Computed values

cubic Ge (#227), fully relaxed (111)[-1-12] shear deformation by r²SCAN -> strain normal to the shear plane at 1.4% shear strain 0.0 %, strain normal to the shear plane at 3.5% shear strain 0.0 %, strain normal to the shear plane at 7% shear strain 0.2 %, strain normal to the shear plane at 10.5% shear strain 0.4 %, strain normal to the shear plane at 14% shear strain 0.9 %, strain normal to the shear plane at 17.5% shear strain 1.4 %
Ruddlesden-Popper phase Sr4Ti3O10, (001) film at -2% biaxial strain, space group Cmce, the ideal Ruddlesden-Popper cell's axes a ≤ b, single domain at 0 K and fixed strain by LDA (remark: the same calculation in r2SCAN+rVV10 missed its lab check) -> ⟨εs⟩ 64.5, static out-of-plane permittivity 45.7, a-axis static dielectric constant 74.0, static dielectric constant along b 74.0, εc(0) 45.7
amorphous SiO2 slab bearing 4.1 OH per square nanometer of surface, band of the bend of SiH bonded to two Cl and O (the lower in wavenumber of 2 such; one mode per cell) at the reacting site before the step O-SiHCl2* + H2O → O-SiHCl(OH)* + HCl (earlier: SiHCl3 binds at O-H and loses Cl as HCl), simulation cell of 1.5 nm² by r2SCAN+rVV10 (remark: not checked against measurements; one small patch, and a learned potential made the glass) -> IR intensity per cell with the field normal to the surface 31 km/mol
interstitial H in a non-crystalline In-Ga-Zn mixed oxide (In:Ga:Zn = 4:2:3 by moles of metal), sample #3, 168 atoms by HISS + transition-state theory with r2SCAN prefactors (remark: a learned potential made the glass; the activation energy is too high, to judge by measurements; corrected for the glass's own relaxation) -> log10 of the defect diffusion coefficient in cm²/s at 100 °C, with the Fermi level at the CBM and trapping at charge -1 -20.0, log10 of the defect diffusion coefficient in cm²/s at 200 °C, with the Fermi level at the CBM and trapping at charge -1 -16.0, log10 of the defect diffusion coefficient in cm²/s at 300 °C, with the Fermi level at the CBM and trapping at charge -1 -13.4, log10 of the defect diffusion coefficient in cm²/s at 400 °C, with the Fermi level at the CBM and trapping at charge -1 -11.5
monoclinic HfO2 (P21/c), interstitial N, charge 0, spin 1/2, about C1 symmetry, nucleus: O with 3 Hf at 2.04 to 2.16 Å, 2.5 Å from the atom with the most spin by HSE06 -> ¹⁷O Fermi contact term -15.0 MHz, b(¹⁷O) in A∥ = a + 2b -9.02 MHz, quadrupolar coupling constant χ of oxygen-17 0.95 MHz, nuclear quadrupole coupling asymmetry η 0.85, local spin population from Voronoi analysis 0.051 electrons, s-orbital spin population in the atom's PAW sphere 0.002 electrons
La-doped polar orthorhombic HfO2 (Pca2₁) with La on 18.8% of cation sites and charge-compensating vacancies on 4.69% of O sites, zero stress, one Hf26La6O61 special quasirandom structure (SQS) by LDA (remark: not checked against measurements; the polar phase is strongly distorted) -> lattice parameter a 5.212 Å, lattice constant b 5.120 Å, c-axis length 5.119 Å
pair of neutral Rb and Ba atoms in vacuum, lowest-lying state found, taken as positive with the positive pole at Ba by scalar-relativistic r2SCAN -> dipole moment at a separation of 0.35 Å -3.42 D, dipole moment at a separation of 0.4 Å -1.47 D, dipole moment at a separation of 0.45 Å -0.70 D, dipole moment at a separation of 0.5 Å -1.13 D, dipole moment at a separation of 0.6 Å -1.19 D, dipole moment at a separation of 0.7 Å 0.47 D
amorphous InGaZnO_x (In/Ga/Zn molar ratio 1/1/2), O atom (bonded to 2 Ga and 1 Zn; to 2 Ga and 2 Zn without the defect; 3.68 Å from the defect) at an O vacancy holding one H (charge +1; as H on metal; the missing O was bonded to 1 In and 2 Zn; nearest metals Zn at 1.8 Å, In at 2.0 Å, Zn at 2.8 Å, Zn at 2.9 Å and Zn at 3.0 Å) by r²SCAN (remark: such values missed their lab check; a learned potential made the glass) -> ¹⁷O quadrupole coupling C_Q (eQV_zz/h) 6.26 MHz, asymmetry parameter of the nuclear quadrupole interaction 0.28
gaseous TiO⁺, doublet, cation of: titanium monoxide by ωB97X-D3(BJ) -> E_ZPE 0.073 eV, vibrational constant ωe 1176 cm-1
gaseous Mo(PF3)2⁺, sextet, cation of: bis(trifluorophosphine)molybdenum by ωB97X-D3(BJ) (remark: a ground state's spin is unsure) -> Mo(center)–P(ligand) distance 2.582 Å, bond angle ∠(P–Mo–P) 179 °
amorphous InGaZnO_x (In/Ga/Zn molar ratio 5/1/6), O atom (bonded to 3 In and 1 Zn; 3.18 Å from the defect) at an O vacancy holding two H (charge +2; as one H on metal and a hydroxyl; the missing O was bonded to 1 In and 3 Zn; nearest metals Zn at 1.8 Å, In at 2.0 Å, Zn at 2.4 Å, Zn at 2.4 Å and In at 3.6 Å) by HSE06 on r2SCAN geometries (remark: such values missed their lab check; a learned potential made the glass; includes a lasting rearrangement of the glass) -> ¹⁷O quadrupole coupling C_Q (eQV_zz/h) 2.38 MHz
hcp-Ru STGB (10-11)[1-210] with Nb solute, lowest-energy site, one solute atom per 0.66 nm² by r²SCAN -> shortest Nb–Ru interatomic distance involving the solute 2.64 Å, Bader charge of the Nb solute 1.33 e, Voronoi cell volume of the Nb solute 14.6 Å3